Simulation summary

Ni₆NbHf in No. 187 was studied in PBEsol, where its theoretical band gap equals 0.00 eV.